{"formula": "(100)-oriented Ba2CuN2 surface", "sg": "No. 139", "case": "film thickness 8.0 Å", "xc": "DFT-r2SCAN", "mean distance to the nearest neighbour [Å]": 2.099, "distance between the film's outermost nuclei [Å]": 6.318, "shortest distance between two atoms [Å]": 1.763}
{"formula": "(110)-oriented C49 TiSi2 surface", "case": "film thickness 17.0 Å", "xc": "DFT (LDA)", "remark": "doubtful: it includes the strain energy of another functional's geometry", "surface energy [J/m²]": 2.28}
{"formula": "VRuMo2O10", "sg": "No. 75", "xc": "DFT-HSE06", "density of states within about 0.4 eV of the Fermi level [states/eV per atom]": 0.086, "spin polarisation near the Fermi level [%]": 29.83, "largest spin moment on one atom [μB]": 0.746}
{"formula": "(11-20)-oriented Cd4ZnSe5 surface", "sg": "No. 160", "case": "film thickness 8.5 Å", "xc": "DFT-HSE06", "calculated band gap [eV]": 2.31}
{"formula": "MnAu8Cu2", "sg": "No. 12", "xc": "PET-OMat-S (machine-learned potential)", "shear modulus (Hill average) [GPa]": 26.82, "Young's modulus (Hill average) [GPa]": 75.35, "Poisson's ratio (Hill average)": 0.405, "longitudinal speed of sound in a polycrystal [km/s]": 3.237, "transverse speed of sound in a polycrystal [km/s]": 1.296, "elastic Debye temperature [K]": 171.3}
{"formula": "Ta3MoSi2", "sg": "No. 42", "case": "neutral interstitial H atom, 36 atoms per supercell, pure elements as reference", "xc": "DFT-HSE06", "remark": "doubtful: it includes the strain energy of another functional's geometry", "formation energy [eV]": -0.29}
{"formula": "CsZnBr3", "sg": "No. 12", "xc": "DFT-PBEsol", "volume [Å³ per atom]": 35.0}
{"formula": "HfZrO", "sg": "No. 156", "case": "neutral O-site vacancy, simulation box of 27 atoms", "xc": "DFT-r2SCAN", "mean outward shift of the defect site's first shell of neighbours [Å]": -0.001, "largest shift of a host atom [Å]": 0.025}
{"formula": "W2Te5Se", "sg": "No. 1", "xc": "DFT-r2SCAN", "remark": "doubtful: it includes the strain energy of another functional's geometry", "energy of mixing from WTe3 and WSe3 in the Cmcm structure [meV/atom]": 15.59}
{"formula": "As2Se3", "sg": "No. 164", "case": "two-dimensional crystal, N = 2 layers", "xc": "HSE06+D3", "cleavage energy [J/m²]": 0.25}
{"formula": "Ti5V2C3", "sg": "No. 166", "case": "O-on-C substitution (site 1 of 2), sublattice concentration 1/12", "xc": "DFT (LDA)", "remark": "doubtful: the cells may differ in a second way, such as a distortion that only some of them made, so their differences needn't come from the stated change", "density of states within about 0.4 eV of the Fermi level [states/eV per atom]": 0.844}
{"formula": "Pt2PdSi4", "sg": "R-3m", "xc": "DFT (LDA)", "density of states within about 0.4 eV of the Fermi level [states/eV per atom]": 0.323}
{"formula": "CaMn2SnO6", "sg": "No. 146", "case": "Ga-on-Sn substitution, sublattice concentration 1/4", "xc": "MS-PBEl", "net spin moment of the cell [μB]": 31, "largest spin moment on one atom [μB]": 4.131}
{"formula": "Zn8SSe7", "sg": "P3m1", "case": "neutral Zn vacancy (site 3 of 8), 48-atom cell, from the pure elements", "xc": "r2SCAN+D3(BJ)-ATM", "remark": "doubtful: it includes the strain energy of another functional's geometry", "formation energy [eV]": 3.75}
{"formula": "In6P4AsSb", "sg": "No. 156", "case": "Si-on-As substitution, sublattice concentration 1/4", "xc": "DFT-r2SCAN", "remark": "doubtful", "substitution energy [eV]": 1.28}
{"formula": "TiAlN2", "sg": "No. 122", "case": "neutral Al-site vacancy, simulation box of 32 atoms", "xc": "rMS-RPBEl", "density of states within about 0.4 eV of the Fermi level [states/eV per atom]": 0.398}